Computed values

diamond cubic Si, Ge-Co pair (Ge_Si–Coᵢ), charge +1, spin 1, about C2v symmetry, nucleus: Ge with 4 Si at 2.39 to 2.43 Å and 1 Co at 2.77 Å, part of the defect, 2.77 Å from the atom with the most spin
functional: PBEsol on HSE06 geometries
integrated spin magnetization in the atom's Voronoi volume: 0.011 electrons